Simulation summary

| compound | system | theory | remark | result |
|---|---|---|---|---|
| bare Si(100), with buckled dimers (p(2×2)) | surface Si atom (bonded to 3 Si, and to N of the adsorbate; 0.4 Å below the adsorbate-free surface's top heavy atom; one of 2 alike) beside intact adsorbed Hf(NEtMe)4, coverage 0.42 per nm² | r²SCAN+rVV10 | - | minimum bond distance r_min(Si–Si) 2.34 Å; largest bonded Si–Si distance 2.37 Å; surface–adsorbate Si–N bond length 1.86 Å |
| Cl:Si0.5Ge0.5(100)-(2×1) with both atoms of every dimer singly Cl-terminated | surface Si atom (bonded to 2 Si and Ge, and to O of the adsorbate; 3.5 Å below the adsorbate-free surface's top heavy atom) beside reacted H2O2 (split into 2 × OH (on Si)), 0.82 nm⁻² coverage | r²SCAN+rVV10 | one random arrangement of the alloy; other products may be lower | minimum bond distance r_min(Si–Si) 2.34 Å; largest bonded Si–Si distance 2.36 Å; Si–Ge bond length 2.38 Å; surface–adsorbate Si–O bond length 1.70 Å |